F2 Ga1 O4 P1 Zn1 (space group Pna2₁) / HSE / calculated least direct gap 6.00 eV / calculated band gap with spin-orbit coupling 5.99 eV / density 4.69 g/cm³ / energy above competing phases 61 meV/atom
Zr4Si4As2SeS (space group P4mm) / r²SCAN / formation energy -1.03 eV/atom
H11 Pd4 Sr3 (space group Fmm2) / r²SCAN / volume 11.7 Å³/atom
SC16 GaAs, (312) face / r²SCAN / surface energy 0.63 J/m2 [experiment: GaAs (F-43m): surface energy = 0.76 J/m² ((110) face, fracture surface energy)]
As3 Pt10 Te17 (space group Pm), no spin / r²SCAN / volume 24.9 Å³/atom
Se1 Te2 (space group P6₃mc) / HSE / calculated band gap 0.80 eV
In1 Rh1 Zr4 (space group P4/mmm) / r²SCAN / density 7.77 g/cm³ / energy above competing phases 51 meV/atom / cohesive energy 5.53 eV/atom / states at Fermi level 0.78 per eV per atom
Ca3SbAs (space group Pnma) / HSE / calculated least direct gap 1.66 eV / calculated band gap with spin-orbit coupling 1.57 eV
Co2 Ge1 Te1 Ti2 (space group I4̄2d) / r²SCAN / calculated least direct gap 1.26 eV
Nb1 Pd2 Rh3 (space group C2/m), no spin / r²SCAN / volume 14.6 Å³/atom
Cd1 Cu1 Ga1 S3 (space group Cm) / an optimally tuned hybrid with spin-orbit coupling / calculated band gap 1.67 eV
B64 Cr1 Hf15 Mg16 (space group P6/mmm), no spin / r²SCAN / volume 9.7 Å³/atom
K1 Mo1 N12 Si6 Ta2 (space group P6̄2m) / r²SCAN / bulk modulus 111 GPa
As3 Hf4 S3 Se1 Si9 Ta4 (space group P4mm) / r²SCAN / density 8.79 g/cm³ / energy above competing phases 26 meV/atom / cohesive energy 5.82 eV/atom / states at Fermi level 0.19 per eV per atom
Cd1 Cu2 Ge1 S3 Te1 (space group Cm) / HSE / calculated least direct gap 1.20 eV / calculated band gap with spin-orbit coupling 1.16 eV
C4 Hf3 Sc1 (space group C2/m) / r²SCAN / density 10.41 g/cm³ / cohesive energy 7.62 eV/atom / states at Fermi level 0.277 per eV per atom
As1 Bi1 O3 (space group P2₁2₁2), (110) face / r²SCAN / ionization potential 5.62 eV
Re1 Si15 Ta48 (space group P1) / r²SCAN / volume 16.9 Å³/atom
Bi18 Gd1 Sb5 Se36 (space group Pm) / r²SCAN+rVV10 / formation energy -0.46 eV/atom
Li2Y14IrO14I18Cl (space group P-1) / r²SCAN / volume 26.0 Å³/atom
cotunnite-type SnCl₂ / r²SCAN+rVV10 / density 4.01 g/cm³ / energy above competing phases -232 meV/atom / cohesive energy 3.25 eV/atom [experiment: density = 3.95 g/cm³ (orthorhombic, 298 K), cohesive energy = 217 kcal/mol (298 K)]
Hf5 In5 Ru8 (space group I4/m), (100) face / r²SCAN / work function 3.78 eV
FeCo3Ga4 (space group P4/mmm) / r²SCAN / magnetic moment 0.00 μB/atom
Y2PtN2 (space group I4/mmm) / r²SCAN+rVV10 / magnetic moment 0.00 μB/atom
Ge7 Ir8 Si1 Sr3 (space group Amm2), (001) face / BEEF-vdW, on RPBE's structures / adsorption energy of H by BEEF-vdW -0.23 eV / adsorption energy of CO by BEEF-vdW -0.09 eV / adsorption energy of H less that of CO by BEEF-vdW -0.14 eV
N6 Ti5 (space group Cmc2₁) / r²SCAN / shear modulus 145 GPa / Young's modulus 363 GPa
Ni3 Zn1 (space group Pm3̄m) / r²SCAN / shear modulus 77 GPa / Young's modulus 203 GPa
Bi30 Pb1 S8 Se40 Tc1 (space group P1) / r²SCAN+rVV10 / shear modulus 17 GPa / Young's modulus 43 GPa
Cu7InAl6O14 (space group P63/m), (11-20) surface / r²SCAN / surface energy 1.15 J/m2
Al1 Cs1 O1 Te1 (space group Cmcm) / HSE / calculated band gap 3.20 eV
F30 Ge1 Hf1 Mg4 Sn4 (space group P1) / HSE / calculated band gap 4.95 eV
O6 Sc1 Y3 (space group Ia3̄) / r²SCAN / density 4.78 g/cm³ / energy above competing phases 29 meV/atom / cohesive energy 7.18 eV/atom